Formula & Case & Theory & Remark & ¹⁷O quadrupolar coupling constant C_Q [MHz] & EFG tensor asymmetry \\
\hline
amorphous InGaZnO4 & O atom (bonded to 2 In and 1 Ga; 3.38 Å from the defect) at an O vacancy holding one H (charge -1; as H on metal; the missing O was bonded to 1 In, 1 Ga and 1 Zn; nearest metals In at 1.5 Å, Ga at 1.6 Å, Ga at 2.6 Å, Ga at 3.5 Å and Ga at 3.6 Å) & r2SCAN & such values missed their lab check; a learned potential made the glass; the structure isn't a minimum in HSE06; metals trap two of the electrons, and in HSE06 such forms are almost never as stable as charge +1 & 4.86 & 0.40 \\